Relaxed structures from a DFT study of these cases:
- an O vacancy with added 2 H near the interface of SiO2 on the polar faces of Al0.25Ga0.75N
- an O vacancy near the interface of SiO2 on the polar faces of Al0.25Ga0.75N

They can include metastable forms and reference structures, such as a clean host or a free molecule. Learned potentials proposed many of the starting structures, and made any amorphous part.

A periodic cell (Al20Ga59H8N75O72Si33), relaxed in r2SCAN:
267
Lattice="11.4786 0 0 -0.4415 11.4701 0 0.8757 -0.6175 24.9292" pbc="T T T"
N 2.259 8.828 0.414
N 8.455 7.173 0.486
N 9.361 4.147 0.649
N 4.581 11.046 0.552
N 6.206 4.882 0.716
N 3.259 5.704 0.682
N 0.119 6.433 0.663
N 5.388 7.917 0.653
N 1.829 0.398 0.836
N 7.181 1.891 0.837
N 0.994 3.382 0.815
N 10.713 9.549 0.807
N 7.738 10.31 0.804
N 10.332 1.127 0.901
N 4.09 2.688 0.93
Ga 7.992 5.394 1.233
Ga 1.88 7.015 1.231
Ga 10.256 7.699 1.207
Ga 4.054 9.283 1.185
Ga 6.748 0.072 1.319
Ga 3.699 0.836 1.274
Ga 11.113 4.686 1.305
Al 4.98 6.16 1.347
Ga 7.176 8.505 1.289
Al 1.007 10.051 1.254
Al 0.552 1.647 1.432
Ga 8.967 2.383 1.374
Ga 2.743 3.966 1.399
Al 9.442 10.843 1.394
Ga 5.868 3.158 1.473
N 3.678 0.841 3.248
N 11.123 4.676 3.249
N 7.985 5.432 3.214
N 4.96 6.201 3.246
N 1.928 6.994 3.214
N 10.229 7.703 3.178
N 7.111 8.471 3.229
N 4.06 9.211 3.183
N 1.053 9.968 3.163
N 6.723 0.077 3.267
N 0.581 1.636 3.292
N 8.921 2.396 3.315
N 2.761 3.985 3.331
N 9.394 10.782 3.265
N 5.859 3.193 3.384
Ga 1.902 0.313 3.843
Ga 0.12 6.466 3.843
Al 5.373 7.971 3.833
Al 2.333 8.742 3.842
Ga 10.731 9.487 3.821
Ga 10.273 1.112 3.883
Ga 7.158 1.862 3.938
Ga 4.072 2.638 3.918
Ga 0.986 3.428 3.921
Ga 9.346 4.198 3.895
Al 6.271 4.96 3.898
Al 3.215 5.734 3.882
Ga 8.468 7.205 3.859
Ga 7.611 10.263 3.878
Ga 4.521 11.006 3.885
N 5.357 8.002 5.739
N 1.882 0.322 5.784
N 10.256 1.102 5.811
N 9.392 4.202 5.841
N 6.272 4.95 5.796
N 3.18 5.737 5.786
N 0.138 6.432 5.813
N 8.466 7.22 5.807
N 2.349 8.713 5.756
N 10.712 9.491 5.759
N 7.561 10.294 5.829
N 7.133 1.826 5.876
N 4.061 2.631 5.859
N 0.948 3.438 5.854
N 4.537 10.991 5.852
Al 6.704 0.071 6.443
Ga 0.554 1.608 6.415
Ga 8.927 2.386 6.415
Ga 2.738 3.943 6.443
Al 11.13 4.687 6.429
Al 1.876 6.969 6.399
Ga 10.249 7.72 6.413
Ga 7.12 8.485 6.442
Al 4.076 9.228 6.41
Ga 0.999 10 6.406
Ga 9.375 10.766 6.39
Ga 3.636 0.826 6.455
Ga 5.836 3.168 6.476
Ga 8.026 5.441 6.493
Ga 4.955 6.225 6.478
N 6.695 0.093 8.345
N 0.566 1.571 8.345
N 8.916 2.379 8.336
N 11.12 4.654 8.322
N 1.874 6.943 8.297
N 10.215 7.727 8.348
N 4.114 9.192 8.309
N 0.988 10.054 8.339
N 9.369 10.76 8.314
N 3.598 0.863 8.422
N 5.802 3.202 8.445
N 2.777 3.895 8.391
N 7.078 8.451 8.4
N 7.975 5.409 8.456
N 5.004 6.21 8.47
Ga 10.239 1.086 8.913
Ga 0.075 6.46 8.911
Ga 7.603 10.249 8.916
Ga 4.485 10.983 8.946
Al 1.832 0.315 8.983
Ga 7.164 1.897 8.986
Al 4.066 2.646 8.968
Ga 0.984 3.369 8.97
Ga 9.356 4.138 9.004
Ga 3.212 5.682 9.029
Ga 2.303 8.765 8.958
Ga 10.707 9.506 9.022
Al 6.259 4.929 9.129
Ga 8.458 7.219 9.055
Al 5.366 7.975 9.098
N 1.813 0.407 10.847
N 10.227 1.106 10.825
N 2.332 8.679 10.841
N 7.59 10.272 10.844
N 7.233 1.881 10.948
N 4.065 2.641 10.862
N 0.948 3.339 10.918
N 11.588 6.476 10.857
N 10.619 9.503 10.929
N 9.384 4.072 10.959
N 3.154 5.693 11.034
N 8.452 7.204 10.999
N 4.449 10.955 10.957
N 6.266 4.897 11.114
N 5.341 8.016 11.054
Ga 3.571 0.835 11.213
Al 1.845 6.993 11.187
Ga 6.694 0.065 11.297
Al 0.497 1.558 11.445
Ga 11.161 4.681 11.379
Ga 9.357 10.797 11.398
Al 8.998 2.315 11.622
Ga 5.813 3.044 11.601
Ga 2.706 3.863 11.629
Ga 8.107 5.405 11.633
Ga 7.155 8.519 11.61
Al 3.916 9.201 11.638
Ga 10.243 7.764 11.657
Ga 4.926 6.22 11.805
Ga 0.898 10.012 12.132
O 11.634 1.347 13.127
O 6.851 -0.009 13.178
O 5.526 2.119 13.248
H 2.628 3.798 13.169
H 10.381 7.711 13.182
O 11.459 5.151 13.296
O 8.779 5.356 13.347
O 3.354 9.081 13.283
H 6.411 0.867 13.437
O 7.426 9.032 13.377
O 9.439 -0.287 13.63
H 0.662 4.617 13.744
O 4.964 6.196 13.658
Si 10.14 1.338 13.765
Si 7.509 10.49 13.998
Si 10.061 5.346 14.261
Si 5.382 2.493 14.818
Si 3.287 9.231 14.882
O 6.49 3.665 15.023
O 3.848 2.857 15.144
Si 4.361 6.374 15.143
O 4.267 10.496 15.13
O 10.238 4.057 15.188
O 3.058 5.358 15.277
O 10.202 6.619 15.254
O 10.539 1.562 15.359
O 3.839 7.853 15.485
O 6.945 10.627 15.499
O 1.227 3.343 15.568
O 5.846 1.253 15.749
Si 2.767 3.856 15.818
O 1.914 9.466 15.762
Si 11.147 2.958 15.943
Si 5.897 -0.348 15.995
O 7.998 5.555 16.093
Si 7.333 4.069 16.333
O 5.394 6.179 16.407
Si 9.103 6.724 16.439
O 8.703 8.299 16.599
O 10.968 9.709 16.718
O 8.383 2.942 16.812
Si 1.046 9.401 17.133
O 3.051 3.839 17.387
Si 9.533 9.437 17.436
O 10.85 3.04 17.541
O 5.193 10.668 17.499
O 6.279 4.109 17.57
O 8.624 10.756 17.737
Si 5.809 5.629 17.883
O 9.681 6.284 17.881
O 1.105 7.964 17.943
Si 9.327 2.939 18.145
O 1.568 10.552 18.184
O 7.114 6.259 18.668
Si 3.213 4.641 18.768
O 4.515 5.616 18.829
O 9.921 8.908 18.919
O 9.165 1.588 18.991
O 1.93 5.595 18.953
Si 8.651 5.788 19.041
Si 5.547 -0.375 19.054
Si 8.607 0.08 19.106
O 8.878 4.178 19.102
O 4.583 0.927 19.179
Si 1.485 7.112 19.29
O 7.038 0.115 19.393
Si 1.792 -0.356 19.702
O 3.431 3.453 19.817
O 2.15 1.208 19.898
O 4.612 9.762 19.856
O 2.733 7.87 19.98
Si 3.623 1.88 20.094
O 11.302 10.868 20.129
Si 10.08 9.834 20.247
O 11.734 6.885 20.348
O 9.081 6.485 20.419
O 8.785 10.775 20.389
Si 3.38 9.151 20.727
O 2.268 10.325 20.772
Si 10.366 7.136 21.163
O 10.251 8.732 21.392
O 4.31 1.922 21.546
O 5.757 -0.25 22.074
O 3.669 8.688 22.261
Si 5.225 1.159 22.611
O 10.224 6.481 22.673
O 6.163 8.621 23.119
O 5.335 4.173 23.197
O 1.561 7.294 23.187
O 10.152 1.898 23.348
O 8.765 4.102 23.332
O 11.484 4.22 23.252
O 2.735 4.7 23.297
O 6.43 1.926 23.38
O 7.412 6.25 23.37
O 8.169 -0.57 23.53
O 1.519 0.873 23.456
O 4.68 6.592 23.498
O 8.736 8.327 23.512
Si 2.677 8.379 23.529
Ga 5.986 10.352 23.503
Ga 1.161 5.558 23.642
O 1.957 9.853 23.629
O 10.306 10.355 23.601
O 4.102 0.631 23.734
Ga 7.005 3.716 23.706
Si 8.965 6.747 23.68
Si 10.184 3.445 23.761
Si 4.185 5.064 23.808
Si 6.147 7.221 23.804
Ga 11.253 0.595 23.854
Si 2.677 -0.069 24.007
Si 8.832 9.853 23.965
H 8.013 1.248 24.741
H 1.899 2.754 24.718
H 11.536 9.021 24.715
H 5.062 2.125 24.848

A periodic cell (Al20Ga59H8N75O72Si33), relaxed in r2SCAN:
267
Lattice="11.4786 0 0 -0.4415 11.4701 0 0.8757 -0.6175 24.9292" pbc="T T T"
N 2.253 8.843 0.412
N 8.449 7.189 0.488
N 9.355 4.16 0.648
N 4.577 11.058 0.554
N 6.2 4.895 0.716
N 3.253 5.718 0.683
N 0.113 6.447 0.665
N 5.383 7.931 0.654
N 1.822 0.41 0.835
N 7.175 1.905 0.837
N 0.986 3.395 0.816
N 10.707 9.565 0.808
N 7.735 10.323 0.801
N 10.326 1.139 0.9
N 4.082 2.702 0.929
Ga 7.986 5.408 1.236
Ga 1.875 7.03 1.233
Ga 10.25 7.715 1.212
Ga 4.048 9.296 1.188
Ga 6.744 0.086 1.323
Ga 3.692 0.849 1.275
Ga 11.106 4.7 1.309
Al 4.974 6.174 1.349
Ga 7.169 8.521 1.292
Al 1.001 10.064 1.258
Al 0.545 1.659 1.434
Ga 8.961 2.396 1.377
Ga 2.736 3.979 1.402
Al 9.436 10.857 1.4
Ga 5.861 3.171 1.474
N 3.669 0.857 3.247
N 7.978 5.448 3.216
N 4.952 6.218 3.247
N 1.919 7.012 3.215
N 10.222 7.72 3.181
N 7.102 8.488 3.23
N 4.051 9.226 3.183
N 1.045 9.984 3.166
N 6.716 0.092 3.268
N 0.571 1.65 3.293
N 8.914 2.41 3.316
N 2.752 4.001 3.333
N 11.114 4.692 3.252
N 9.386 10.797 3.269
N 5.851 3.209 3.384
Ga 1.895 0.329 3.848
Ga 0.113 6.482 3.846
Al 5.365 7.988 3.838
Al 2.325 8.759 3.848
Ga 10.723 9.504 3.83
Ga 10.264 1.127 3.892
Ga 7.15 1.877 3.94
Ga 4.064 2.653 3.921
Ga 0.976 3.442 3.924
Ga 9.337 4.212 3.899
Al 6.261 4.976 3.9
Al 3.206 5.751 3.883
Ga 8.459 7.222 3.862
Ga 7.603 10.279 3.885
Ga 4.512 11.022 3.887
N 5.346 8.024 5.744
N 1.872 0.34 5.787
N 10.246 1.117 5.82
N 9.38 4.216 5.846
N 6.26 4.969 5.795
N 3.17 5.758 5.784
N 0.13 6.45 5.815
N 8.456 7.239 5.808
N 2.34 8.735 5.763
N 10.702 9.511 5.768
N 7.551 10.312 5.833
N 4.526 11.008 5.849
N 7.123 1.843 5.875
N 4.05 2.647 5.861
N 0.935 3.453 5.855
Al 6.69 0.089 6.446
Ga 0.545 1.622 6.423
Ga 8.913 2.399 6.425
Ga 2.726 3.963 6.436
Al 11.119 4.704 6.431
Al 1.868 6.991 6.403
Ga 10.239 7.737 6.415
Al 4.067 9.251 6.422
Ga 0.989 10.022 6.416
Ga 9.361 10.783 6.406
Ga 3.627 0.839 6.464
Ga 5.827 3.185 6.476
Ga 8.013 5.461 6.492
Ga 4.945 6.246 6.481
Ga 7.11 8.505 6.452
N 6.674 0.112 8.337
N 8.898 2.389 8.349
N 11.108 4.673 8.323
N 1.865 6.969 8.3
N 10.204 7.744 8.348
N 4.106 9.222 8.323
N 9.35 10.777 8.333
N 3.586 0.879 8.425
N 0.554 1.586 8.355
N 5.79 3.221 8.438
N 2.76 3.922 8.378
N 7.069 8.473 8.407
N 0.976 10.081 8.351
N 7.963 5.431 8.451
N 4.992 6.234 8.471
Ga 10.23 1.102 8.922
Al 4.046 2.667 8.948
Ga 0.068 6.483 8.91
Ga 7.567 10.281 8.94
Al 1.829 0.34 9.009
Ga 7.134 1.898 8.999
Ga 0.976 3.387 8.965
Ga 9.338 4.158 8.989
Ga 3.201 5.704 9.029
Ga 2.296 8.793 8.964
Ga 10.698 9.52 9.023
Ga 4.483 11.013 8.991
Al 6.247 4.949 9.124
Ga 8.448 7.239 9.06
Al 5.357 8 9.107
N 4.031 2.686 10.817
N 2.312 8.715 10.848
N 1.807 0.445 10.882
N 10.214 1.119 10.853
N 0.934 3.358 10.911
N 9.369 4.087 10.948
N 11.582 6.497 10.856
N 10.617 9.513 10.934
N 7.548 10.308 10.857
N 7.196 1.905 10.951
N 3.142 5.722 11.038
N 8.45 7.215 11.003
N 4.434 10.99 10.994
N 6.258 4.929 11.101
N 5.333 8.044 11.061
Al 1.837 7.023 11.191
Ga 3.578 0.888 11.259
Ga 11.15 4.7 11.344
Ga 9.323 10.784 11.358
Ga 6.661 0.113 11.498
Al 0.485 1.592 11.471
Al 8.937 2.336 11.548
Ga 5.774 3.083 11.588
Ga 2.699 3.885 11.618
Ga 8.094 5.422 11.631
Ga 7.154 8.544 11.624
Al 3.906 9.229 11.65
Ga 10.232 7.776 11.673
Ga 4.923 6.248 11.796
Ga 0.896 10.041 12.12
O 5.317 2.207 13.149
O 11.571 1.462 13.174
H 2.588 3.803 13.164
H 10.398 7.688 13.197
O 6.884 -0.056 13.27
O 11.483 5.107 13.273
O 8.806 5.3 13.344
O 3.326 9.008 13.285
O 7.578 8.958 13.379
O 9.483 -0.298 13.704
Si 10.033 1.317 13.666
H 0.731 4.583 13.656
O 4.983 6.209 13.651
Si 7.491 10.443 13.979
Si 10.095 5.237 14.237
Si 5.413 2.395 14.73
Si 3.279 9.185 14.881
O 6.537 3.573 14.966
O 10.266 3.85 15.068
Si 4.382 6.351 15.135
O 4.268 10.43 15.123
O 3.903 2.759 15.228
O 3.121 5.284 15.279
O 10.292 6.442 15.298
O 10.619 1.453 15.467
O 3.785 7.795 15.505
O 6.969 10.467 15.523
O 1.29 3.283 15.616
O 5.909 1.186 15.679
H 10.964 0.61 15.81
Si 2.855 3.795 15.846
O 1.9 9.455 15.755
Si 5.495 11.061 15.934
Si 11.234 2.979 15.997
O 8.039 5.479 16.069
Si 7.336 4.002 16.288
O 5.44 6.176 16.385
Si 9.153 6.63 16.436
O 8.794 8.218 16.565
O 10.972 9.782 16.714
O 8.41 2.902 16.807
Si 1.054 9.409 17.133
O 3.061 3.815 17.424
Si 9.544 9.393 17.418
O 6.283 4.074 17.524
O 5.186 10.678 17.465
O 10.861 3.063 17.561
O 8.629 10.712 17.708
Si 5.834 5.599 17.853
O 9.705 6.202 17.891
O 1.076 7.978 17.946
Si 9.32 2.915 18.158
O 1.577 10.568 18.172
O 7.137 6.218 18.648
Si 3.232 4.647 18.784
O 4.547 5.602 18.811
O 1.955 5.615 18.94
O 9.941 8.874 18.899
Si 5.539 -0.359 19.01
O 9.214 1.535 18.955
Si 8.603 0.042 19.077
O 8.865 4.129 19.132
Si 8.66 5.746 19.052
O 4.584 0.951 19.162
Si 1.487 7.122 19.289
O 7.038 0.124 19.355
Si 1.791 -0.345 19.695
O 4.602 9.791 19.838
O 2.147 1.22 19.88
O 3.428 3.472 19.852
O 2.731 7.895 19.964
Si 3.624 1.89 20.091
O 11.293 10.867 20.093
Si 10.087 9.814 20.225
O 11.742 6.87 20.347
O 9.092 6.461 20.418
O 8.772 10.729 20.356
Si 3.381 9.173 20.72
O 2.258 10.339 20.769
Si 10.373 7.122 21.165
O 10.263 8.722 21.376
O 4.305 1.914 21.544
O 5.758 -0.247 22.076
O 3.664 8.7 22.251
Si 5.224 1.161 22.612
O 10.221 6.486 22.678
O 6.161 8.632 23.118
O 5.33 4.184 23.198
O 1.56 7.305 23.182
O 10.152 1.911 23.343
O 8.759 4.109 23.328
O 11.48 4.234 23.251
O 2.731 4.712 23.297
O 6.427 1.936 23.376
O 7.41 6.264 23.37
O 8.168 -0.557 23.526
O 1.517 0.884 23.453
O 4.676 6.604 23.497
O 8.74 8.342 23.503
Si 2.675 8.391 23.525
Ga 5.985 10.362 23.51
Ga 1.158 5.569 23.647
O 1.956 9.866 23.622
O 10.304 10.369 23.587
O 4.1 0.639 23.735
Ga 7 3.726 23.708
Si 8.961 6.763 23.684
Si 10.179 3.457 23.761
Si 4.181 5.076 23.81
Si 6.143 7.233 23.806
Ga 11.25 0.607 23.857
Si 2.673 -0.058 24.007
Si 8.831 9.867 23.962
H 8.008 1.261 24.741
H 1.891 2.767 24.72
H 11.53 9.037 24.716
H 5.052 2.14 24.847

A periodic cell (Al20Ga59H8N75O72Si33, charge +4), relaxed in HSE06:
267
Lattice="11.4786 0 0 -0.4415 11.4701 0 0.8757 -0.6175 24.9292" pbc="T T T"
N 8.489 7.187 0.505
N 2.295 8.836 0.462
N 4.621 11.068 0.605
N 9.4 4.156 0.721
N 3.294 5.716 0.734
N 0.158 6.441 0.734
N 5.419 7.937 0.696
N 6.238 4.894 0.776
N 1.871 0.408 0.902
N 7.222 1.904 0.909
N 1.027 3.388 0.891
N 10.748 9.566 0.871
N 7.778 10.324 0.865
N 10.364 1.133 0.965
N 4.13 2.695 0.991
Ga 10.29 7.713 1.232
Ga 4.089 9.302 1.209
Ga 3.74 0.845 1.316
Ga 8.026 5.411 1.254
Ga 1.922 7.032 1.266
Ga 7.209 8.516 1.308
Al 1.048 10.058 1.29
Ga 6.785 0.084 1.362
Ga 9.009 2.392 1.431
Ga 2.783 3.976 1.435
Ga 11.149 4.696 1.359
Al 5.015 6.178 1.379
Al 0.584 1.648 1.486
Ga 5.907 3.171 1.522
Al 9.479 10.857 1.456
N 10.264 7.719 3.226
N 4.098 9.226 3.23
N 1.091 9.979 3.225
N 6.764 0.088 3.336
N 3.715 0.848 3.308
N 11.159 4.685 3.326
N 8.028 5.444 3.265
N 4.997 6.219 3.291
N 1.965 7.01 3.265
N 7.148 8.484 3.269
N 9.433 10.799 3.346
N 0.612 1.636 3.367
N 8.968 2.399 3.399
N 5.904 3.198 3.449
N 2.799 3.993 3.387
Ga 1.945 0.32 3.874
Ga 4.111 2.644 3.937
Ga 1.026 3.433 3.949
Ga 9.377 4.207 3.931
Al 6.306 4.976 3.911
Al 3.253 5.751 3.899
Ga 0.162 6.486 3.857
Ga 8.501 7.222 3.876
Al 5.41 7.989 3.856
Al 2.378 8.752 3.872
Ga 10.771 9.495 3.85
Ga 7.647 10.267 3.908
Ga 4.558 11.011 3.909
Ga 10.312 1.12 3.952
Ga 7.202 1.868 3.981
N 6.303 4.969 5.825
N 3.219 5.755 5.818
N 8.502 7.242 5.847
N 5.397 8.024 5.788
N 2.392 8.731 5.814
N 10.754 9.505 5.82
N 1.929 0.333 5.854
N 4.102 2.63 5.903
N 0.991 3.432 5.913
N 9.421 4.201 5.922
N 0.177 6.453 5.854
N 7.61 10.298 5.894
N 4.578 10.998 5.902
N 10.305 1.109 5.951
N 7.188 1.835 5.962
Ga 2.791 3.961 6.422
Al 11.178 4.705 6.412
Al 1.918 6.983 6.409
Ga 10.283 7.729 6.42
Al 4.118 9.244 6.443
Ga 1.044 10.009 6.416
Ga 9.41 10.75 6.433
Al 6.742 0.064 6.457
Ga 3.693 0.827 6.474
Ga 0.626 1.613 6.456
Ga 8.963 2.398 6.474
Ga 5.87 3.19 6.459
Ga 8.049 5.472 6.48
Ga 4.991 6.248 6.476
Ga 7.153 8.495 6.47
N 11.179 4.681 8.313
N 1.921 6.962 8.34
N 6.727 0.072 8.376
N 5.832 3.22 8.446
N 2.827 3.922 8.379
N 10.24 7.744 8.383
N 4.143 9.214 8.384
N 1.034 10.064 8.384
N 9.409 10.734 8.432
N 3.661 0.855 8.488
N 0.655 1.564 8.512
N 8 5.448 8.464
N 5.043 6.235 8.493
N 7.104 8.467 8.468
N 8.961 2.376 8.554
Ga 10.323 1.047 8.86
Ga 7.096 1.866 8.942
Al 4.093 2.665 8.942
Ga 1.058 3.447 8.928
Ga 9.417 4.253 8.924
Ga 0.112 6.483 8.893
Ga 2.34 8.768 8.943
Al 1.953 0.277 9.014
Ga 3.268 5.69 9.016
Ga 10.789 9.474 9.031
Ga 7.601 10.252 8.971
Ga 4.548 10.992 9.02
Al 6.285 4.946 9.104
Ga 8.486 7.242 9.072
Al 5.389 7.986 9.13
N 4.074 2.687 10.812
N 0.129 6.498 10.83
N 7.219 1.865 10.937
Al 8.973 2.382 10.913
N 1.018 3.371 10.889
N 9.434 4.146 10.903
N 2.249 8.739 10.878
N 7.637 10.284 10.94
N 1.917 0.329 11.029
N 10.315 1.119 10.988
N 3.185 5.727 11.029
N 10.778 9.513 11.012
Al 0.604 1.617 11.097
N 6.296 4.909 11.099
Al 1.854 6.981 11.133
N 8.492 7.217 11.052
N 5.306 8.059 11.123
N 4.537 10.989 11.093
Ga 9.428 10.766 11.271
Ga 3.723 0.924 11.351
Ga 11.226 4.703 11.403
Ga 6.78 0.097 11.549
Ga 5.813 3.07 11.566
Ga 8.121 5.397 11.555
Ga 2.756 3.906 11.654
Ga 10.302 7.719 11.709
Ga 7.154 8.509 11.653
Al 3.871 9.271 11.658
Ga 4.945 6.222 11.801
Ga 1.005 10.048 11.897
O 5.367 2.013 13.077
O 2.765 9.475 13.145
H 2.766 3.713 13.173
O 11.439 5.047 13.162
H 10.446 7.74 13.248
O 7.459 0.021 13.39
O 8.752 5.102 13.432
O 7.41 8.86 13.442
O 5.065 6.139 13.637
O 0.141 10.597 13.589
H 7.039 0.671 13.986
H 8.096 5.345 14.118
Si 10.287 4.889 14.212
Si 7.604 10.16 14.313
O 9.161 10.549 14.584
Si 5.359 2.351 14.658
Si 3.082 9.284 14.742
O 10.311 3.383 14.801
O 6.489 3.525 14.82
O 4.237 10.389 14.867
Si 10.725 10.923 14.857
Si 4.309 6.354 15.049
O 3.556 7.787 15.008
O 3.891 2.692 15.181
O 3.142 5.22 15.22
O 10.322 6.079 15.304
O 11.302 0.974 15.39
O 5.958 1.069 15.471
O 1.326 3.171 15.537
O 6.696 10.246 15.631
Si 11.33 2.568 15.797
Si 2.823 3.745 15.809
O 1.901 9.596 15.814
O 7.925 5.481 15.886
Si 5.277 10.989 15.924
Si 7.229 3.99 16.18
Si 9.162 6.498 16.344
O 8.928 8.129 16.349
O 10.944 9.899 16.34
O 5.281 6.391 16.377
O 8.299 2.897 16.649
Si 9.505 9.385 17.21
Si 1.037 9.473 17.164
O 10.779 2.799 17.308
O 6.1 4.124 17.307
O 3.036 3.785 17.381
O 4.676 10.736 17.368
O 8.522 10.621 17.465
Si 5.711 5.636 17.774
O 9.601 6.149 17.829
O 1.029 8.011 17.848
Si 9.274 2.803 17.957
O 1.312 10.647 18.219
O 7.072 6.122 18.551
O 10.143 9.033 18.633
O 9.062 1.427 18.738
Si 3.142 4.626 18.747
Si 8.454 -0.051 18.836
O 1.868 5.616 18.828
O 4.464 5.576 18.767
Si 5.32 -0.355 18.947
O 6.884 -0.003 19.005
O 8.84 4.012 18.95
Si 8.578 5.616 18.979
O 4.479 0.997 19.203
Si 1.405 7.109 19.222
Si 1.634 -0.316 19.802
O 3.296 3.481 19.85
O 4.453 9.809 19.806
O 2.647 7.873 19.892
O 2.067 1.214 20.013
Si 9.987 9.812 20.091
O 8.594 10.599 20.088
Si 3.536 1.92 20.169
O 11.638 6.895 20.246
O 11.139 10.918 20.222
O 9.028 6.298 20.344
Si 3.268 9.133 20.702
O 2.104 10.255 20.761
Si 10.258 7.059 21.08
O 10.006 8.651 21.171
O 4.283 1.955 21.585
O 5.788 -0.195 22.094
O 3.613 8.653 22.206
Si 5.226 1.198 22.642
O 10.16 6.495 22.61
O 5.384 4.248 23.225
O 6.132 8.659 23.177
O 11.486 4.277 23.316
O 1.568 7.303 23.259
O 10.193 1.922 23.42
O 6.416 1.97 23.425
O 8.792 4.133 23.421
O 2.77 4.701 23.359
O 7.41 6.283 23.401
O 1.55 0.874 23.539
Ga 6.024 10.402 23.521
O 8.21 -0.55 23.593
O 4.667 6.641 23.565
O 8.75 8.346 23.56
Si 2.709 8.371 23.556
O 10.342 10.353 23.641
Ga 7.027 3.741 23.747
Ga 1.208 5.561 23.703
Si 8.966 6.761 23.692
O 2.033 9.862 23.689
O 4.133 0.647 23.781
Si 10.213 3.467 23.826
Si 6.151 7.252 23.843
Ga 11.28 0.598 23.902
Si 4.216 5.093 23.853
Si 8.868 9.865 24.02
Si 2.717 -0.059 24.071
H 8.067 1.263 24.813
H 1.925 2.743 24.796
H 11.564 9.057 24.781
H 5.117 2.119 24.909
